Computed values

## transition state of the gas-phase reaction Ru(C2H5)Cp(CO)2 + Si(CH3)(OSiH3)3 → Ru(C2H5)(CH3)(CO)2 + Si(OSiH3)3(cyclo[CHCHCHCHCH]), singlet path; second reactant: a molecular model of a methyl; surface modeled: a low-k organosilicate
ωB97X-D3(BJ) results
remark: another of the model's groups binds in the highest saddle, which may lie too low
magnitude of the imaginary wavenumber: 369 cm-1
ruthenium–oxygen interatomic distance for the additional bond joining the reactants: 2.23 Å
Ru-O MBO (additional reactant–reactant bond): 0.19
Hirshfeld charge of the first reactant fragment: 0.26 e